Calculated properties

4H-CSi, vanadium replacing Si paired with P replacing Si, global-minimum configuration found for each charge state by hybrid DFT (HSE06) (remark: the pair may not be bound; not checked against measurements) → ε(+2/+1) − E_VBM at ΔV/V = -1.5% (hydrostatic) 0.574 eV, ε(+2/+1) − E_VBM at ΔV/V = +1.5% (hydrostatic) 0.504 eV, CTL (+2/+1) referenced to the valence band edge, -2% in-plane biaxial strain on (001) 0.535 eV, CTL (+2/+1) referenced to the valence band edge, +2% in-plane biaxial strain on (001) 0.376 eV, thermodynamic transition level (+2/+1) relative to the valence band maximum, uniaxial stress along [100] giving -1% strain, energetically preferred orientation 0.484 eV, thermodynamic transition level (+2/+1) relative to the valence band maximum, uniaxial stress along [100] giving +1% strain, energetically preferred orientation 0.481 eV